{"compound": "V_O + N near the interface of a-Al₂O₃ on a-InGaZn₄O₇", "system": "0.4 Å into the amorphous Al2O3 from interface 2", "method": "HSE06", "remark": "one site in one model; a metastable level; this method missed its lab check", "transition level above valence band of amorphous InGaZn4O7 (+1/0) [eV]": 1.53, "transition level above valence band of amorphous InGaZn4O7 (0/-1) [eV]": 1.52}
{"compound": "an O vacancy with added 2 H near the interface of amorphous HfO2 on amorphous InGaZn4O7", "system": "1.8 Å into the amorphous InGaZn4O7 from interface 1", "method": "r²SCAN", "remark": "one site in one model; one charge is only metastable; its depth differs with its charge; the same calculation in HSE06 missed its lab check", "transition level above valence band of amorphous InGaZn4O7 (+2/+1) [eV]": 2.77}